## Ga2STe2 (Imm2), +1.5% biaxial strain in the (100) plane
HSE06 results
theoretical minimum direct band gap: 2.368 eV
strain-induced change in total energy: 2.256 meV per atom
average in-plane normal stress (+ tensile, − compressive): 0.918 GPa

## Zn₂Ir₂La (I4/mmm)
PBEsol results
E_form: -0.3 eV/atom

## NaKPH (P3m1), -1.5% [112̄0] uniaxial strain
PBEsol results
conduction-band effective mass: 0.27 m_e

## BiInAgCo (Pmn2₁), -1.5% [100] uniaxial strain
TM results
density of states N(E) averaged over approximately E_F ± 0.2 eV: 0.600 states/eV per atom

## GaIn₂As₃ (C2/m), under biaxial strain of -2% in the (001) plane
TASK results
density of states N(E) averaged over approximately E_F ± 0.4 eV: 0.259 states/eV per atom

## LiO₂Br (P4₂/ncm), under biaxial strain of +2.4% in the (001) plane
rev-vdW-DF2 results
strain-induced change in total energy: 1.957 meV per atom
average in-plane normal stress (+ tensile, − compressive): 1.036 GPa

## NiRhSi₃Ge (Cm)
PET-OMat-S (machine-learned potential) results
atomic volume: 15 Å3/atom

## half-Heusler NiTiGe (F4̄3m)
PBEsol results
conduction-band effective mass: 0.88 m_e

## hexagonal InNi₂ (P6₃/mmc)
LDA results
density of states N(E) averaged over approximately E_F ± 0.2 eV: 0.697 states/eV per atom

## MnOBr (Pmmn)
LDA results
remark: doubtful: it includes the strain energy of another functional's geometry
E_form: -1.3 eV/atom

## Na3MnCl5 (I4/mcm)
r2SCAN+rVV10 results
theoretical bandgap: 3.6 eV

## C₆H₈Br₂N₂Ni (P2/c), cell parameters taken from C₆H₈Cl₂N₂Ni
HSE06 results
conduction-band effective mass: 1.75 m_e